First-principles data

Compound	System	Functional	Remark	Result
the gas-phase ligand exchange TaH2Cl3 + SiH4 → TaH3Cl2 + SiH3Cl	-	r2SCAN-D4//ωB97X-D3(BJ)	not checked against measurements	activation enthalpy at 298 K (from separated reactants, singlet path) 78.4 kJ/mol
gas-phase ligand exchange via proton transfer SnCl4 + (CH3)2NNH2 → Sn(CH3N(CH3)NH)Cl3 + HCl	-	ωB97M-V//ωB97X-D3(BJ)	this method missed its lab check on activation energies; the saddle lies below the separated products	activation enthalpy at 298 K (from separated reactants, singlet path) 48.9 kJ/mol
reaction SiH2(CH3)(N(CH3)2) + H2 → SiH3N(CH3)2 + CH4 in the gas phase	-	r2SCAN-D4//ωB97X-D3(BJ)	the same calculation in ωB97M-V missed its lab check on activation energies	activation enthalpy at 298 K (from separated reactants, singlet path) 252.5 kJ/mol
the gas-phase protolysis Rh(C2H4)2Cp + PH3 → Rh(C2H4)2(PH2) + CpH	-	r2SCAN-D4//ωB97X-D3(BJ)	the same calculation in ωB97M-V missed its lab check on activation energies	activation enthalpy at 298 K (from separated reactants, singlet path) 108.3 kJ/mol
vapor-phase protolysis CrO2Cl2 + CH3CH(CH3)OH -> CrO2(CH3CH(CH3)O)Cl + HCl	-	r2SCAN-D4//ωB97X-D3(BJ)	the same calculation in ωB97M-V missed its lab check on activation energies	activation enthalpy at 298 K (from separated reactants, singlet path) 30.8 kJ/mol
vapor-phase ligand metathesis of TiH3Cl with SiH4 giving TiH4 and SiH3Cl	-	PBE0-D3(BJ)//ωB97X-D3(BJ)	not checked against measurements; the saddle lies below the separated products	activation enthalpy at 298 K (from separated reactants, singlet path) 78.2 kJ/mol
gas-phase reaction Ga(CH3)2I + HI → Ga(CH3)I2 + CH4	-	r2SCAN-D4//ωB97X-D3(BJ)	the same calculation in ωB97M-V missed its lab check on activation energies	activation enthalpy at 298 K (from separated reactants, singlet path) 17.0 kJ/mol
the gas-phase protolysis NiCp(NO) + HI → NiI(NO) + CpH	-	ωB97M-V//ωB97X-D3(BJ)	this method missed its lab check on activation energies; spin-contaminated	activation enthalpy at 298 K (from separated reactants, singlet path) 81.1 kJ/mol
the gas-phase protolysis B(CH3)(OH)2 + H2O → B(OH)3 + CH4	-	PW6B95-D3(BJ)//ωB97X-D3(BJ)	the same calculation in ωB97M-V missed its lab check on activation energies	activation enthalpy at 298 K (from separated reactants, singlet path) 148.0 kJ/mol
MoCl4 + H2S → MoH(SH)Cl4 (gas phase, oxidative addition)	-	PW6B95-D3(BJ)//ωB97X-D3(BJ)	the same calculation in ωB97M-V missed its lab check on activation energies	activation enthalpy at 298 K (from separated reactants, singlet path) 106.2 kJ/mol
gas-phase reaction CoCp2 + C6H5OH → Co(OC6H5)Cp + CpH	second reactant: a molecular model of a phenolic hydroxyl; surface modeled: an oxidised carbon mask, or a resist	r2SCAN-D4//ωB97X-D3(BJ)	not checked against measurements; the saddle lies below the separated products	activation enthalpy at 298 K (from separated reactants, quartet path) 80.0 kJ/mol
the gas-phase protolysis SiBr3OH + H2O → SiBr2(OH)2 + HBr	-	r2SCAN-D4//ωB97X-D3(BJ)	the same calculation in ωB97M-V missed its lab check on activation energies; part of the path wasn't followed, so the barrier may be higher	activation enthalpy at 298 K (from separated reactants, singlet path) 46.8 kJ/mol
the gas-phase protolysis SiH(CH3)3 + CH3CH2OH → SiH(CH3)2(OCH2CH3) + CH4	-	PBE0-D3(BJ)//ωB97X-D3(BJ)	the same calculation in ωB97M-V missed its lab check on activation energies	activation enthalpy at 298 K (from separated reactants, singlet path) 165.0 kJ/mol
gas-phase reaction Si(CH3)4 + N2H4 → Si(CH3)3(NHNH2) + CH4	-	r2SCAN-D4//ωB97X-D3(BJ)	the same calculation in ωB97M-V missed its lab check on activation energies	activation enthalpy at 298 K (from separated reactants, singlet path) 196.2 kJ/mol
vapor-phase ligand metathesis of HfI4 with SiH(CH3)3 giving HfHI3 and SiI(CH3)3	-	PW6B95-D3(BJ)//ωB97X-D3(BJ)	not checked against measurements; the saddle lies below the separated products	activation enthalpy at 298 K (from separated reactants, singlet path) 81.6 kJ/mol
the gas-phase oxidative addition Cu(acac) + Si2H6 → Cu(SiH3)2(acac)	acac: acetylacetonate	PW6B95-D3(BJ)//ωB97X-D3(BJ)	the same calculation in ωB97M-V missed its lab check on activation energies	activation enthalpy at 298 K (from separated reactants, singlet path) -81.3 kJ/mol
the gas-phase addition W((CH3)3CN)2(N(CH3)2)2 + CH3OH → W((CH3)3CNH)((CH3)3CN)(N(CH3)2)2(CH3O)	-	ωB97M-V//ωB97X-D3(BJ)	not checked against measurements	activation enthalpy at 298 K (from separated reactants, singlet path) 26.1 kJ/mol
gas-phase protolysis Al(CH3CH(CH3)O)(CH3)2 + PH3 → Al(CH3CH(CH3)O)(CH3)(PH2) + CH4	-	ωB97M-V//ωB97X-D3(BJ)	this method missed its lab check on activation energies	activation enthalpy at 298 K (from separated reactants, singlet path) 108.4 kJ/mol
Ir(CH2CHCH2)(CO)3 + CH4 → IrH(CH2CHCH2)(CH3)(CO)3 (gas phase, oxidative addition)	-	PBE0-D3(BJ)//ωB97X-D3(BJ)	the same calculation in ωB97M-V missed its lab check on activation energies	activation enthalpy at 298 K (from separated reactants, singlet path) 160.8 kJ/mol
oxidative addition of GeH4 to Pt(CH3)2(cod) in the gas phase, giving PtH(GeH3)(CH3)2(cod)	cod: 1,5-cyclooctadiene	ωB97M-V//ωB97X-D3(BJ)	this method missed its lab check on activation energies	activation enthalpy at 298 K (from separated reactants, singlet path) 57.3 kJ/mol
reaction NiCl2 + CH3C(O)OH → Ni(CH3C(O)O)Cl + HCl in the gas phase	-	r2SCAN-D4//ωB97X-D3(BJ)	the same calculation in ωB97M-V missed its lab check on activation energies; the saddle lies below the separated products	activation enthalpy at 298 K (from separated reactants, triplet path) -47.6 kJ/mol
the gas-phase ligand exchange SiHCl(CH3)2 + Al(CH3)3 → SiH(CH3)3 + Al(CH3)2Cl	-	r2SCAN-D4//ωB97X-D3(BJ)	not checked against measurements	activation enthalpy at 298 K (from separated reactants, singlet path) 70.3 kJ/mol
gas-phase reaction Ti(CH3O)Br3 + CH3OH → Ti(CH3O)2Br2 + HBr	-	ωB97M-V//ωB97X-D3(BJ)	this method missed its lab check on activation energies	activation enthalpy at 298 K (from separated reactants, singlet path) 15.3 kJ/mol
gas-phase protolysis TiCp(OH)2Cl + H2O → TiCp(OH)3 + HCl	-	PW6B95-D3(BJ)//ωB97X-D3(BJ)	the same calculation in ωB97M-V missed its lab check on activation energies; the saddle lies below the separated products	activation enthalpy at 298 K (from separated reactants, singlet path) 24.9 kJ/mol